methylated a-SiO2 representing SiOCH, with surface densities of 2.8 nm⁻² for Si-CH3 and 1.4 nm⁻² for OH, reaction O-H* + SiMe2(C2H4CF3)(NMe2) → O-SiMe2(C2H4CF3)* + HNMe2 (SiMe2(C2H4CF3)(NMe2) = (dimethylamino)dimethyl(3,3,3-trifluoropropyl)silane), lateral cell area: 1.45 nm²
functional: r2SCAN+rVV10
remark: this method missed its lab check on barriers; one patch of a glass that a learned potential made; the slab may have a lower form
activation barrier from the adsorbed state: 0.51 eV
transition-state level, with the zero of energy at the separated reactants: -0.42 eV

biaxially strained Cl-covered Si(001)-(2×1), ε = +3.0%, reaction H(g) + Cl* → HCl(g) (abstraction by a radical) at a surface Si atom, 2.51 nm² slab cell
functional: rev-vdW-DF2//r2SCAN+rVV10
remark: r2SCAN+rVV10 missed its lab check on barriers
activation energy from the adsorbed state: 0.15 eV
ΔE‡ measured from the infinitely separated reactants: 0.07 eV
barrier for the back reaction of the adsorbed products: 0.80 eV
maximum uphill energy along the full pathway through desorption, from any state to any later one: 0.23 eV